Simulation summary

Calculations on Tl6MoBr12 (space group P-1, No. 2) with r²SCAN+rVV10 yield a formation enthalpy of -0.75 eV atom⁻¹.
Calculations on ScNb3Ru4 (space group Pmmm, No. 47) with DFT (r2SCAN) yield a formation enthalpy of -0.40 eV atom⁻¹.
With DFT (r2SCAN), we obtain for La3Zn2Al7 (space group R-3m, No. 166) a formation enthalpy of -0.48 eV atom⁻¹.
Calculations on C10H9Cl2HgN3 (space group P-1, No. 2) with r²SCAN+rVV10 yield a formation enthalpy of -0.12 eV atom⁻¹.